DFT results

formula, symmetry, method, remark, result
wolframite InTaO4, P2/c, "HSE06, of the electrons alone, at long wavelengths", -, birefringence 0.075; refraction index 2.058
Ni4V2O9, P-3c1, Boltzmann equation in r2SCAN+U, without scattering by spins, "κ_L,max/κ_L,min at room temperature from the r²SCAN+U phonon BTE 1.07; lattice thermal conductivity along the least conductive direction at room temperature (BTE, r2SCAN+U) 5.95 W/m-K; directionally averaged κ_L at room temperature (BTE, r2SCAN+U) 6.22 W/m-K; r2SCAN+U direction-averaged lattice thermal conductivity κ_L for 20 nm grains at room temperature 2.87 W/m-K"